- Lu4Te3S3O in C2: r²SCAN atomic volume 24.7 Å³ per atom